DFT results

When a neutral missing Pt atom in orthorhombic VPt2Pd6 (Fmmm) (supercell of 27 atoms) is calculated with PBEsol, the mean density of states in a window of roughly ±0.4 eV centred on EF is 0.969 states/eV per atom.
When trigonal Zr3RuZn2 (P-3m1) is calculated with MACE-MPA-0 (machine-learned potential), the lowest zone-center optical phonon frequency (negative if imaginary) is 78.77 cm⁻¹.